Calculated properties

At the r2SCAN with semicore states level, an In atom (bonded to 6 O at 2.03 to 2.30 Å) in amorphous In-Ga mixed oxide with a molar In-to-Ga ratio of 1:2 (defect-free, melt-quenched sample 4) (remark: such values missed their lab check, which had only other elements; a learned potential made the glass) shows a quadrupole coupling C_Q of ¹¹⁵In of 239 MHz.
At the r²SCAN level, the V_Al–Br complex in AlOs (space group Pm-3m, cubic) (Br with 8 Os and 6 Al neighbors) shows a shortest Br-Os distance of 2.60 Å, a shortest Br-Al distance of 3.07 Å and a distance of Br from the nearest ideal Al site (a vacated one) of 0.00 Å.
According to PBEsol with a finer k-mesh on r2SCAN+rVV10 geometries, a shorted capacitor of polar (Pca21) Hf0.5Zr0.5O2 (001) on Ti-ended TiN(111) and under Mo(110) (8 cation planes thick, ordered alloy, rock-salt TiN and bcc Mo strained to fit the film, abrupt single-domain model, polarization counted from cubic fluorite, at the bottom electrode) (remark: the same calculation in r2SCAN+rVV10 missed its lab check; includes any change in the interface's bonding) has a change in the electron barrier on polarization switching (pointing away from the electrode minus toward it) of 0.54 eV.
At the r2SCAN ΔSCF on r2SCAN+rVV10 geometries level, an O atom (bonded to H and C, and to Zn of the surface; donating an H bond to O) of intact adsorbed MeOH on clean wurtzite ZnO(10-10) (coverage 0.75 × 10¹⁴ cm⁻²) (remark: not checked against measurements) shows a core-level O 1s binding-energy shift (relative to O bonded to H and C in gaseous MeOH) of -1.03 eV, an initial-state part of the O 1s shift (relative to O bonded to H and C in gaseous MeOH) of 1.24 eV and a final-state (screening) part of the O 1s shift (relative to O bonded to H and C in gaseous MeOH) of -2.27 eV.
According to LAK with a full core hole on r2SCAN geometries, an O atom (neighbours Ga at 1.87 Å (which has 5 O), Zn at 1.91 Å (4 O), Zn at 1.96 Å (4 O)) in amorphous Ga-Zn mixed oxide with a molar Ga-to-Zn ratio of 1:5 (sample 1, generated by quenching, no defect introduced, smeared by 1 eV, energy axis anchored to the peak position measured for ZnO) (remark: such values missed their lab check; a learned potential made the glass) has an onset of the O K-edge absorption (where the cross-section reaches 0.25 Mb) of 532.16 eV, a centroid of the O K-edge absorption (over 528 to 548 eV) of 538.57 eV, a peak energy of the O K-edge absorption (1st of 2 peaks) of 534.6 eV and a peak energy of the O K-edge absorption (2nd of 2 peaks) of 545.9 eV.
According to HSE06 ΔSCF on r2SCAN+rVV10 geometries, a surface Al atom (bonded to 4 O and F, and to O of the adsorbate; 1.8 Å below the adsorbate-free surface's top heavy atom) beside intact adsorbed RuO4 on amorphous Al2O3 with 7.2 F per nm² (coverage 0.90 per nm²) (remark: its lab check passed, but had no case like this; one small patch, and a learned potential made the glass; the surface is metastable, as it has a lower form; its calibration, in a metal, may not carry over) has a core-level Al 2p3/2 binding energy (from the vacuum level of the adsorbate-free surface, calibrated to one measured line) of 81.85 eV.
According to harmonic transition-state theory on rev-vdW-DF2, H loss from CH₃CHCHC* to give CH₂CHCHC* and H* on the Si-terminated (10-11) facet of hexagonal-phase MoSi₂ (remark: this method missed its lab check on barriers) has a log10 of the forward rate constant in s⁻¹ (200 °C) of 0.4, a log10 of the forward rate constant in s⁻¹ (300 °C) of 2.6, a log10 of the forward rate constant in s⁻¹ (400 °C) of 4.1 and a log10 of the backward rate constant in s⁻¹ (300 °C, per site at unit coverages) of 2.1.
At the RPBE on rescaled r2SCAN geometries level, the S interstitial (Sᵢ) in IrSi (space group Pnma, orthorhombic) (H₂S/H₂ atmosphere at 1 bar per gas, in the absence of compound formation) (remark: not checked against measurements) shows a log10 of the solubility in S atoms per host atom (100 °C) of -46.4, a log10 of the solubility in S atoms per host atom (400 °C) of -27.2 and a log10 of the solubility in S atoms per host atom (800 °C) of -18.2.